First-principles data

- IrMoTi₃ (001) surface [I4mm]: r²SCAN surface energy 1.99 J/m2
- AlCu₂Ca (0001) surface [R-3m]: r²SCAN surface energy 1.06 J/m2
- PtIrLa₃ (101) surface [C2/m]: r²SCAN surface energy 0.83 J/m2
- Mg2TeS [I-42d], (110) surface: r²SCAN surface energy 0.49 J/m2
- GaMn₃Cr₂ (102) surface [P4/mmm]: r²SCAN surface energy 1.57 J/m2
- IrFe₅ (201) surface [Cmmm]: r²SCAN surface energy 2.64 J/m2
- B20 CrSi (201) surface, without spin polarization: r²SCAN surface energy 2.40 J/m2
- Nb2Sn [I4/mmm], (001) surface: r²SCAN surface energy 1.88 J/m2
- Cu₄La₃Sb₄ (001) surface [Immm]: r²SCAN surface energy 0.56 J/m2
- Al₂ScSi (113) surface [P4/mmm]: r²SCAN surface energy 0.98 J/m2
- WTc2Si [Fm-3m], (221) surface: r²SCAN surface energy 2.97 J/m2
- Nb₅Ta₂Ti₄ (01-3) surface [P-1]: r²SCAN surface energy 2.14 J/m2
- AlNb₃ (30-31) surface [P6₃/mmc]: r²SCAN surface energy 2.01 J/m2
- Ga₂Zr₂Sc (211) surface [P4/mbm]: r²SCAN surface energy 1.73 J/m2
- GaTi₅Sb₂ (321) surface [I4/mcm]: r²SCAN surface energy 1.67 J/m2
- ZrTi2Ge [P42/n], (100) surface: r2SCAN+rVV10 surface energy 2.04 J/m2
- TiGe₂ (10-10) surface [P6₂22]: r²SCAN surface energy 1.44 J/m2
- ordered ZnTe₀.₇₅Se₀.₂₅ (110) surface [I-42m]: r2SCAN+rVV10 surface energy 0.46 J/m2
- GaZn₂O₂N (20-21) surface [P6₃mc]: r²SCAN (remark: may be polar) surface energy 1.60 J/m2
- Pd₇Mn₃ (100) surface [Cmmm]: r²SCAN surface energy 1.76 J/m2
- ScNb3O9 [P21/m], (11-2) surface: r²SCAN surface energy 0.65 J/m2
- W4Ni2C [Fd-3m], (111) surface, no spin: r²SCAN surface energy 2.94 J/m2
- PtCaSi (100) surface [P2₁/c]: r²SCAN surface energy 0.81 J/m2
- SbPO₂F₆ (010) surface [P-1]: r2SCAN+rVV10 surface energy 0.13 J/m2
- Th3P4-type Nd₃Se₄ (100) surface: r2SCAN+rVV10 surface energy 0.80 J/m2
- Au7Hg [Fm-3m], (331) surface: r2SCAN+rVV10 surface energy 1.19 J/m2
- Pd₂Ca₂Sb (11-3) surface [C2/c]: r²SCAN surface energy 0.86 J/m2
- RuZr₃O (001) surface [Cmcm]: LDA surface energy 2.04 J/m2
- TiPb₁₅O₁₇ (011) surface [Pmm2]: r²SCAN (remark: may be polar) surface energy 0.25 J/m2
- ordered W₀.₅Mo₀.₅ (113) surface [Cmmm]: PBEsol surface energy 3.51 J/m2
- CoVGe (111) surface [Pnma]: r²SCAN surface energy 2.17 J/m2
- MgZnS2 [Pna21], (100) surface: r²SCAN surface energy 0.56 J/m2